First-principles data

- monoclinic VPt2S6 (C2/m): HSE06+D3(BJ) computed band gap 0.0 eV